Calculations on the reaction Ca* + 2 F* + HCl(g) → Ca vacancy + CaFCl(g) + HF(g) at a top Ca atom (originally bonded to 7 F) on CaF2(111) (1.52 nm² cell) with RPBE//r2SCAN+rVV10 (remark: r2SCAN+rVV10 missed its lab check on which materials etch) yield an overall reaction energy per atom removed of 4.55 eV.
With ωB97M-V//r2SCAN+rVV10, we obtain for the etch reaction ZrF4(s) + CH3CN(g) → ZrF4(CH3CN)(g) of ZrF4 bulk phase in C2/c (remark: only r2SCAN+rVV10 has a lab check's verdict) an overall reaction energy per atom removed of 1.83 eV.
Calculations on the reaction Al* + 3 F* + 3 SiCl4(g) → Al vacancy + AlCl3(g) + 3 SiFCl3(g) at a top Al atom (originally bonded to 3 F and 3 O) on fluorinated α-phase Al2O3(0001) with 10.2 F per square nanometre (restructured surface, 1.37 nm² supercell) with r2SCAN+rVV10 (remark: this method missed its lab check on which materials etch; the starting site has a lower form; the surface has many rebuilt forms, and lower ones may exist) yield an overall reaction energy per atom removed of 3.77 eV.
With rev-vdW-DF2//r2SCAN+rVV10, we obtain for the reaction Al* + 3 F* + 3 HCl(g) → AlCl3(g) + 3 HF(g) at the added Al atom (originally bonded to 5 F) on (01-12) face of α-AlF3 after addition of one AlF3 formula unit (simulation cell with a 1.92 nm² cross-section parallel to the surface) (remark: r2SCAN+rVV10 missed its lab check on which materials etch) an overall reaction energy per atom removed of 3.57 eV.
With ωB97M-V//r2SCAN+rVV10, we obtain for the reaction Hf* + 4 F* + 4 HBr(g) → Hf vacancy + HfBr4(g) + 4 HF(g) at a top Hf atom (originally bonded to 6 F) on amorphous HfF4 (simulation cell with a 1.39 nm² cross-section parallel to the surface) (remark: r2SCAN+rVV10 missed its lab check on which materials etch; one site of one small amorphous model) an overall reaction energy per atom removed of 3.82 eV.
With ωB97M-V//r2SCAN+rVV10, we obtain for the etch reaction GaF3(s) + CH3OH(g) → GaF2(OCH3)(g) + HF(g) of GaF3 bulk phase in R-3c (remark: only r2SCAN+rVV10 has a lab check's verdict) an overall reaction energy per atom removed of 2.96 eV.
With ωB97M-V//r2SCAN+rVV10, we obtain for the reaction Sn* + 4 F* + 3 Hacac(g) → Sn vacancy + SnF(acac)3(g) + 3 HF(g) at a top Sn atom (originally bonded to 5 O and 1 F) on fluorinated rutile SnO2(110), with 9.3 F per nm² (1.29 nm² cell) (remark: r2SCAN+rVV10 missed its lab check on which materials etch; sensitive to the slab's thickness) an overall reaction energy per atom removed of 5.54 eV.
With rev-vdW-DF2//r2SCAN+rVV10, we obtain for the reaction Hf* + 4 F* + CH4(g) → Hf vacancy + HfF3(CH3)(g) + HF(g) at a top Hf atom (originally bonded to 5 F and 1 O) on amorphous HfO2 with 6.7 F/nm² (simulation cell with a 1.19 nm² cross-section parallel to the surface) (remark: r2SCAN+rVV10 missed its lab check on which materials etch; one patch of a glass that a learned potential made; the surface is metastable, as it has a lower form) an overall reaction energy per atom removed of 5.61 eV.
With ωB97M-V//r2SCAN+rVV10, we obtain for the reaction Zn* + 2 F* + 2 Al(CH3)3(g) → Zn vacancy + Zn(CH3)2(g) + 2 AlF(CH3)2(g) at a top Zn atom (originally bonded to 4 F and 1 O) on fluorinated (10-10) facet of wurtzite-phase ZnO carrying 11.9 F per square nanometre (simulation cell with a 1.34 nm² cross-section parallel to the surface) (remark: r2SCAN+rVV10 missed its lab check on which materials etch; the surface is metastable, as it has a lower form) an overall reaction energy per atom removed of 0.15 eV.
With HSE06-D3(BJ)//r2SCAN+rVV10, we obtain for the reaction Y* + 3 F* + 2 SiCl4(g) → Y vacancy + YFCl2(g) + 2 SiFCl3(g) at a top Y atom (originally bonded to 8 F) on (010) YF3 surface (simulation cell with a 1.66 nm² cross-section parallel to the surface) (remark: r2SCAN+rVV10 missed its lab check on which materials etch) an overall reaction energy per atom removed of 5.03 eV.
With HSE06-D3(BJ)//r2SCAN+rVV10, we obtain for the reaction Ni* + 2 HCl(g) + 2 NMe3(g) → Ni vacancy holding 2 H + NiCl2(NMe3)2(g) at a top Ni atom (originally bonded to 5 O) on bare (100) facet of NiO (simulation cell with a 1.38 nm² cross-section parallel to the surface) (remark: not checked against measurements) an overall reaction energy per atom removed of -1.84 eV.
With ωB97M-V//r2SCAN+rVV10, we obtain for the etch reaction 1/2 In2O3(s) + 3 HCl(g) + 2 PEt3(g) → InCl3(PEt3)2(g) + 1.5 H2O(g) of In2O3 bulk phase in Ia-3 (remark: only r2SCAN+rVV10 has a lab check's verdict) an overall reaction energy per atom removed of -2.79 eV.
With HSE06-D3(BJ)//r2SCAN+rVV10, we obtain for the reaction Hf* + 4 F* + 2 HNMe2(g) → Hf vacancy + HfF2(NMe2)2(g) + 2 HF(g) at a top Hf atom (originally bonded to 6 F) on (100) HfF4 surface (simulation cell with a 1.52 nm² cross-section parallel to the surface) (remark: r2SCAN+rVV10 missed its lab check on which materials etch) an overall reaction energy per atom removed of 5.36 eV.
Calculations on the etch reaction NiCl2(s) + HI(g) → NiClI(g) + HCl(g) of bulk NiCl2 in R-3m with r2SCAN+rVV10 yield an overall reaction energy per atom removed of 2.37 eV.
Calculations on the etch reaction Ru(s) + 3 CO(g) → Ru(CO)3(g) of bulk ruthenium in P63/mmc with r2SCAN+rVV10 yield an overall reaction energy per atom removed of -0.04 eV.
With rev-vdW-DF2//r2SCAN+rVV10, we obtain for the reaction Ga* + 3 F* + SiCl4(g) → Ga vacancy + GaF2Cl(g) + SiFCl3(g) at a top Ga atom (originally bonded to 3 F and 2 O) on fluorinated β-Ga2O3 (010) surface with an F coverage of 11.6 nm⁻² (simulation cell with a 1.37 nm² cross-section parallel to the surface) (remark: r2SCAN+rVV10 missed its lab check on which materials etch; the surface is metastable, as it has a lower form) an overall reaction energy per atom removed of 3.10 eV.
Calculations on the reaction Sc* + 3 F* + HI(g) → Sc vacancy + ScF2I(g) + HF(g) at a top Sc atom (originally bonded to 5 F) on ScF3(100) at its fivefold site (1.62 nm² cell) with RPBE//r2SCAN+rVV10 (remark: r2SCAN+rVV10 missed its lab check on which materials etch; the vacancy's form may be peculiar to r2SCAN+rVV10) yield an overall reaction energy per atom removed of 4.84 eV.
With HSE06-D3(BJ)//r2SCAN+rVV10, we obtain for the reaction Hf* + 4 F* + SiBr4(g) → Hf vacancy + HfF3Br(g) + SiFBr3(g) at a top Hf atom (originally bonded to 6 F) on amorphous HfOF2 (1.39 nm² cell) (remark: r2SCAN+rVV10 missed its lab check on which materials etch; one site of one small amorphous model) an overall reaction energy per atom removed of 2.25 eV.
Calculations on the etch reaction CoO(s) + 2 Hacac(g) → Co(acac)2(g) + H2O(g) of CoO bulk phase in Fm-3m with HSE06-D3(BJ)//r2SCAN+rVV10 (remark: only r2SCAN+rVV10 has a lab check's verdict; another spin state is close in energy) yield an overall reaction energy per atom removed of 0.12 eV.
With rev-vdW-DF2//r2SCAN+rVV10, we obtain for the reaction Zr* + 4 F* + 2 SiCl4(g) → Zr vacancy + ZrF2Cl2(g) + 2 SiFCl3(g) at a top Zr atom (originally bonded to already come out onto the surface, 6.4 Å from its site, and has 6 F) on fluorinated monoclinic ZrO2(-111), with 18.0 F per nm² (in a rebuilt form of the surface, 1.33 nm² cell) (remark: r2SCAN+rVV10 missed its lab check on which materials etch; the surface has many rebuilt forms, and lower ones may exist; the surface is metastable, as it has a lower form) an overall reaction energy per atom removed of 1.51 eV.
With rev-vdW-DF2//r2SCAN+rVV10, we obtain for the etch reaction InF3(s) + 2 C2H6(g) → InF(C2H5)2(g) + 2 HF(g) of bulk InF3 in R-3c (remark: only r2SCAN+rVV10 has a lab check's verdict) an overall reaction energy per atom removed of 4.22 eV.
Calculations on the reaction La* + 3 F* + 3 Si(CH3)3(OCH3)(g) → La vacancy + La(OCH3)3(g) + 3 SiF(CH3)3(g) at a top La atom (originally bonded to 9 F) on (0001) LaF3 surface (simulation cell with a 1.33 nm² cross-section parallel to the surface) with ωB97M-V//r2SCAN+rVV10 (remark: r2SCAN+rVV10 missed its lab check on which materials etch) yield an overall reaction energy per atom removed of 6.92 eV.
With rev-vdW-DF2//r2SCAN+rVV10, we obtain for the reaction Fe* + 2 Cl* + H2(g) → Fe vacancy + FeHCl(g) + HCl(g) at a top Fe atom (originally bonded to 5 Cl) on (10-14) FeCl2 surface (simulation cell with a 1.50 nm² cross-section parallel to the surface) (remark: r2SCAN+rVV10 missed its lab check on which materials etch; includes a rearrangement of the surface; its electronic state is in doubt; the vacancy's form may be peculiar to r2SCAN+rVV10) an overall reaction energy per atom removed of 3.26 eV.
With ωB97M-V//r2SCAN+rVV10, we obtain for the reaction Co* + 2 Cl* + 2 Hacac(g) → Co vacancy + Co(acac)2(g) + 2 HCl(g) at a top Co atom (originally bonded to 5 Cl) on (10-14) CoCl2 surface (simulation cell with a 1.49 nm² cross-section parallel to the surface) (remark: r2SCAN+rVV10 missed its lab check on which materials etch; another spin state is close in energy) an overall reaction energy per atom removed of 2.56 eV.
Calculations on the etch reaction MgF2(s) + 2 pyridine(g) → MgF2(py)2(g) (py = pyridine) of MgF2 bulk phase in P42/mnm with RPBE//r2SCAN+rVV10 (remark: only r2SCAN+rVV10 has a lab check's verdict) yield an overall reaction energy per atom removed of 1.13 eV.